DFT results

Calculations on Nb<sub>2</sub>HfCN<sub>2</sub>(10-10) surface (P-3m1) (8.2 Å film) with vdW-DF-C09 (remark: doubtful: it includes the strain energy of another functional's geometry) yield a surface energy γ of 2.99 J/m2. Calculations on NbTaC<sub>2</sub>(110) surface (P4/mmm) (11.1 Å film) with DFT-LDA (remark: doubtful: it includes the strain energy of another functional's geometry) yield a surface energy γ of 2.04 J/m2. Calculations on MnP-type RhGe(001) surface (9.7 Å film) with CHGNet 0.3.0 (machine-learned potential) yield a surface energy γ of 0.79 J/m2. Calculations on the (10-10) surface of cinnabar CdTe (P3121) (5.2 Å film) with MACE-MPA-0 (machine-learned potential) yield a surface energy γ of 0.04 J/m2.